First-principles data

Mn2Pd3Au6 (100) surface (C2/m), film thickness 8.6 Å
functional: r²SCAN
calculated E_gap: 0.00 eV

Ti4Nb4Zn (I4/mmm), (100) surface, 4.7 Å film
functional: HSE
calculated E_gap: 0.00 eV

CuZnAs (11-20) surface (P63mc), film thickness 8.2 Å
functional: GGA-PBEsol
calculated E_gap: 0.21 eV

Au2AsPO8 (P-4)
functional: HSE
calculated E_gap: 3.45 eV

Ag2ZnSiS2Se2 (P1)
functional: GGA-PBEsol
calculated E_gap: 0.76 eV

La2Y2PtCu3 (Pmm2)
functional: HISS+SOC
calculated E_gap: 0.00 eV

Hf2TiMoSi2 (P21/m)
functional: HSE
calculated E_gap: 0.00 eV

Co2GaGe (Fm-3m)
functional: r2SCAN-L
calculated E_gap: 0.00 eV

MgYAu2Zn2 (11-20) surface (P-3m1), film thickness 6.7 Å
functional: HSEsol
calculated E_gap: 0.00 eV

Sr2MgZn, (110) film, t ≈ 8 Å, outermost Mg atoms replaced with In
functional: r²SCAN
calculated E_gap: 0.00 eV

Pd2Au3CuSn6 (110) surface (C2/m), film thickness 8.2 Å
functional: HSE
calculated E_gap: 0.00 eV

IrAsTe, (010) film, with a thickness of about 12 Å
functional: HSE
calculated E_gap: 1.08 eV